{"compound": "reaction Al(C2H5)2(Cp)* → Al(C2H5)2* + (Cp)* on Al-terminated Al3Ti(110)", "method": "rev-vdW-DF2", "remark": "the barrier may be far too high, as the path may not begin at the reactant's lowest pose; DFT didn't follow the whole path", "TS Al···C distance (bond cleavage) [Å]": 2.15, "imaginary frequency of the transition state (magnitude, rigid slab) [cm⁻¹]": 72, "q_Bader(ads) at the TS [e]": -0.21, "ZPE correction to the forward barrier [eV]": -0.03}
{"compound": "surface reaction Al(CH₃)₂F_ads → Al(CH₃)F_ads + CH₃_ads on RuAl(100), Al termination", "method": "rev-vdW-DF2", "remark": "the saddle has no imaginary mode on a rigid slab", "TS Al···C distance (bond cleavage) [Å]": 2.72, "q_Bader(ads) at the TS [e]": -0.50, "ZPE correction to the forward barrier [eV]": -0.01}
{"compound": "AlH₂(CH₂CHCH₂)* dissociation into AlH₂* and CH₂CHCH₂* on the Al/Rh-terminated RhAl(110) surface", "method": "rev-vdW-DF2", "TS Al···C distance (bond cleavage) [Å]": 2.90, "imaginary frequency of the transition state (magnitude, rigid slab) [cm⁻¹]": 109, "q_Bader(ads) at the TS [e]": 0.16, "ZPE correction to the forward barrier [eV]": -0.01}
{"compound": "reaction AlH(CH₃)₂Cl* + ScCl₂* → AlH(CH₃)Cl* + Sc(CH₃)Cl₂* on the Al/Sc-terminated Al₃Sc(111) surface", "method": "rev-vdW-DF2", "remark": "the saddle is only one stage's, and another may be higher; the barrier may be too low, as DFT didn't follow the whole path; DFT didn't follow the whole path", "TS Al···C distance (bond cleavage) [Å]": 2.91, "forming C-Sc bond distance at the TS [Å]": 2.32, "imaginary frequency of the transition state (magnitude, rigid slab) [cm⁻¹]": 70, "q_Bader(ads) at the TS [e]": -1.01, "ZPE correction to the forward barrier [eV]": -0.01}
{"compound": "reaction Al(iPr-amd)(CH3)* → Al(iPr-amd)* + CH3* on Cu(111)", "system": "iPr-amd: N,N'-diisopropylacetamidinate", "method": "rev-vdW-DF2", "TS Al···C distance (bond cleavage) [Å]": 2.93, "imaginary frequency of the transition state (magnitude, rigid slab) [cm⁻¹]": 71, "q_Bader(ads) at the TS [e]": 0.70, "ZPE correction to the forward barrier [eV]": -0.02}
{"compound": "Al(C₂H₅)Br₂* decomposition to AlBr₂* + C₂H₅* on an Al-terminated γ-TiAl(110) slab", "method": "rev-vdW-DF2", "TS Al···C distance (bond cleavage) [Å]": 2.69, "imaginary frequency of the transition state (magnitude, rigid slab) [cm⁻¹]": 39, "q_Bader(ads) at the TS [e]": -1.44, "ZPE correction to the forward barrier [eV]": -0.01}
{"compound": "reaction AlCpI2* → AlI2* + (Cp)* on Al/Ir-terminated IrAl(110)", "method": "rev-vdW-DF2", "remark": "further bonds break past the saddle", "TS Al···C distance (bond cleavage) [Å]": 3.43, "imaginary frequency of the transition state (magnitude, rigid slab) [cm⁻¹]": 123, "q_Bader(ads) at the TS [e]": -0.21, "ZPE correction to the forward barrier [eV]": -0.03}
{"compound": "the reaction Al(EtCp)I* → AlI* + (EtCp)* on Al/Co-terminated CoAl(110)", "method": "rev-vdW-DF2", "TS Al···C distance (bond cleavage) [Å]": 3.19, "imaginary frequency of the transition state (magnitude, rigid slab) [cm⁻¹]": 67, "q_Bader(ads) at the TS [e]": -0.27, "ZPE correction to the forward barrier [eV]": -0.01}
{"compound": "reaction AlH(CH3)2* → AlH(CH3)* + CH3* on Al/Ni-terminated NiAl(110) precovered with 8.5 CO per nm²", "system": "0.94 nm² cell", "method": "rev-vdW-DF2", "TS Al···C distance (bond cleavage) [Å]": 2.42, "imaginary frequency of the transition state (magnitude, rigid slab) [cm⁻¹]": 96, "q_Bader(ads) at the TS [e]": 0.15, "ZPE correction to the forward barrier [eV]": 0.00}
{"compound": "reaction AlH2(Cp)* → AlH2* + (Cp)* on Al-terminated θ-CuAl2(001)", "method": "rev-vdW-DF2", "TS Al···C distance (bond cleavage) [Å]": 3.00, "imaginary frequency of the transition state (magnitude, rigid slab) [cm⁻¹]": 76, "q_Bader(ads) at the TS [e]": -2.48, "ZPE correction to the forward barrier [eV]": -0.07}
{"compound": "dissociation of adsorbed Al(CH₃CH(CH₂)CH₃)2Cl into adsorbed Al(CH₃CH(CH₂)CH₃)Cl and CH₃CH(CH₂)CH₃ on Al-terminated Al₃Ta(110)", "method": "rev-vdW-DF2", "TS Al···C distance (bond cleavage) [Å]": 2.45, "imaginary frequency of the transition state (magnitude, rigid slab) [cm⁻¹]": 51, "q_Bader(ads) at the TS [e]": -0.91, "ZPE correction to the forward barrier [eV]": 0.02}